1. FeGe2SeTe2 (No. 71): PET-OMat-S (machine-learned potential) (remark: not the ground state) average volume per atom 23.9 Å^3/atom
2. GaO3V (No. 161): PBEsol+DMFT largest long-lived d-shell local moment in the paramagnetic state 1.954 μB, maximum short-time (τ = 0) d-shell moment 2.141 μB
3. B4C4La (No. 187): PBEsol average volume per atom 12.8 Å^3/atom
4. Ca2Cd4Zn3Ga (P-4m2): TASK calculated VBM–CBM gap 0.00 eV